Computed values

Q: What does derived from the study of a defect (r²SCAN, against HSE06's band edges), and from the study of self-trapping (r²SCAN, with the carrier's self-interaction removed) give for zircon-type lanthanum vanadate?
A: The energy to replace an electron hole with H⁺ is -1.77 eV.

Task: estimate the derived from the study of a defect (r²SCAN, against HSE06's band edges), and from the study of self-trapping (r²SCAN, with the carrier's self-interaction removed) result for an interstitial H atom in rhombohedral Pr₃ErO₆ (R3̄).
Answer: energy to replace an electron hole with H⁺ -1.37 eV

Q: What does derived from the study of a defect (r²SCAN, against HSE06's band edges), and from the study of self-trapping (r²SCAN, with the carrier's self-interaction removed) give for orthorhombic scandium tungstate?
A: The energy to replace an electron hole with H⁺ is -1.74 eV.

Task: estimate the derived from the study of a defect (r²SCAN, against HSE06's band edges), and from the study of self-trapping (r²SCAN, with the carrier's self-interaction removed) result for an interstitial H atom in orthorhombic Sc₃O₄F (Pnma).
Answer: energy to replace an electron hole with H⁺ -1.76 eV